DFT results

| Compound | Case | Theory | Remark | Result |
|---|---|---|---|---|
| clean Co(0001) surface | surface Co atom (bonded to H and 9 Co, and to S of the adsorbate; 0.2 Å above the adsorbate-free surface's top heavy atom) beside reacted MeSH (split into CH3S (on Co) and H (on Co)), adsorption density 1.19 nm⁻² | RPBE ΔSCF on r²SCAN+rVV10 geometries | its lab check passed, but had no case like this; its calibration, in a metal, may not carry over; other products may be lower; about the mean of a spin-split line | binding energy of the Co 2p3/2 photoemission line (zero at the Fermi level, calibrated using one measured line) 778.16 eV |
| clean CoSi2(111) surface with Si–Co–Si trilayer termination | surface Co atom (bonded to 7 Si, and to S of the adsorbate; 0.5 Å below the adsorbate-free surface's top heavy atom) beside reacted H2S (split into SH (on Co and Si) and H (on Co)), adsorption density 0.91 nm⁻² | RPBE ΔSCF on r²SCAN+rVV10 geometries | its lab check passed, but had no case like this; its calibration, in a metal, may not carry over; other products may be lower | binding energy of the Co 2p3/2 photoemission line (zero at the Fermi level, calibrated using one measured line) 778.42 eV |
| gaseous dicarbonyl(cyclopentadienyl)cobalt (CoCp(CO)2) | Co atom (bonded to 7 C), isolated-molecule calculation | RPBE ΔSCF on r²SCAN+rVV10 geometries | its calibration, in a metal, may not carry over; less sure for a transition metal in a compound | Co 2p3/2 XPS binding energy on the vacuum scale with single-line experimental calibration 786.33 eV |